DFT results

With PET-OMat-S (machine-learned potential), we obtain for Ca2Au3Ga (Pmm2, #25) an enthalpy of formation of -0.73 eV atom⁻¹.
With HSE06, we obtain for GaAlPSb (P3m1) (remark: doubtful: it includes the strain energy of another functional's geometry) an enthalpy of formation of -0.38 eV atom⁻¹.
Calculations on As5P3 (P3m1) with HSE06+D3(BJ) yield an enthalpy of formation of 0.09 eV atom⁻¹.
Calculations on Cu2GeSeTe2 (Cmc21, #36) with BEEF-vdW (remark: doubtful: it includes the strain energy of another functional's geometry) yield an enthalpy of formation of -0.10 eV atom⁻¹.
Calculations on BaBSe3 (P1) with SevenNet-0 (machine-learned potential) yield an enthalpy of formation of -0.93 eV atom⁻¹.
With PBEsol, we obtain for LiHfRhPb (F-43m, #216) an enthalpy of formation of -0.50 eV atom⁻¹.
Calculations on Sc2HfN3 (P-3m1, #164) with HSE06 yield an enthalpy of formation of -2.04 eV atom⁻¹.
Calculations on La6Zn4AlSi (I4/mmm, #139) with PBEsol yield an enthalpy of formation of -0.33 eV atom⁻¹.
With SevenNet-0 (machine-learned potential), we obtain for Hf5Pd3 (P4/mmm, #123) an enthalpy of formation of -0.56 eV atom⁻¹.
With HSE06, we obtain for CdSnAsBi (I212121, #24) an enthalpy of formation of -0.05 eV atom⁻¹.
Calculations on Ag2CdSnSTe3 (Cm) with LDA yield an enthalpy of formation of -0.19 eV atom⁻¹.
With SG4, we obtain for Si5C4Ge (Cm, #8) (remark: doubtful: it includes the strain energy of another functional's geometry) an enthalpy of formation of 0.00 eV atom⁻¹.
With PET-OMat-S (machine-learned potential), we obtain for In2BNAs2 (Cm, #8) an enthalpy of formation of -0.02 eV atom⁻¹.
With PBEsol, we obtain for Ta2NbAsP2 (Amm2, #38) an enthalpy of formation of -0.92 eV atom⁻¹.
Calculations on YFeOSe2 (C2/m) with AM05 (remark: doubtful: it includes the strain energy of another functional's geometry) yield an enthalpy of formation of -1.59 eV atom⁻¹.
Calculations on HfWS2Te2 (P3m1, #156) with HSE06 (remark: doubtful: it includes the strain energy of another functional's geometry) yield an enthalpy of formation of -0.68 eV atom⁻¹.